Calculations on a (100)-oriented surface of Li$_{3}$SbO$_{4}$ [I4/mmm] (6.2 Å thick film) with LDA yield a conduction band minimum below the vacuum level of 4.63 eV.

Calculations on a sheet of β-GaS [P63/mmc] (3 layers) with PBE+D3 yield a conduction band minimum below the vacuum level of 4.01 eV.

With HSE06@PBE, we obtain for a (001)-oriented surface of HfO$_{2}$ [Pbca] (5.0 Å thick film) a conduction band minimum below the vacuum level of 3.65 eV. When HfO2 (phase not stated) is measured, the electron affinity is 2.5 eV.

Calculations on a (110)-oriented surface of zircon-type ZrSiO$_{4}$ (9.4 Å thick film) with GGA-PBE yield a conduction band minimum below the vacuum level of 3.53 eV.

Calculations on an isolated sheet of Sn$_{2}$Ge$_{3}$S$_{7}$Se$_{3}$ with rSCAN (remark: doubtful) yield a conduction band minimum below the vacuum level of 5.63 eV.

Calculations on a (010)-oriented surface of InBr [Cmcm] (6.0 Å thick film) with GGA-PBEsol yield a conduction band minimum below the vacuum level of 2.68 eV.

With r²SCAN, we obtain for neutral Te on the Sb site (Te$_{\mathrm{Sb}}$) in a sheet of ScSbSeTe$_{2}$ (35-atom supercell) (remark: doubtful) a conduction band minimum below the vacuum level of 4.76 eV.

Calculations on a (11$\bar{2}$0)-oriented surface of ZnGeN$_{2}$ [R3m] (9.7 Å thick film) with GGA-PBE yield a conduction band minimum below the vacuum level of 5.10 eV.